{"compound": "Nb4SeS11", "space_group": "Pm", "method": "MVS", "density of states within about 0.4 eV of the Fermi level [states/eV per atom]": 0.215}
{"compound": "Fe3CoPt4 intermetallic", "space_group": "P4/mmm, no. 123", "method": "GGA-PBEsol", "calculated band gap [eV]": 0.0}
{"compound": "U2PtC2 (uranium platinum carbide)", "space_group": "I4/mmm, no. 139", "system": "(110) surface plane, 9.8 Å thick film", "method": "r²SCAN", "remark": "doubtful: it includes the strain energy of another functional's geometry", "surface energy [J/m2]": 1.4}
{"compound": "InAl2As3 (indium aluminum arsenide)", "space_group": "Cmc2_1, no. 36", "system": "neutral Al vacancy, vs. pure elements, 36 atoms/cell", "method": "SevenNet-l3i5 (machine-learned potential)", "formation energy [eV]": 2.4}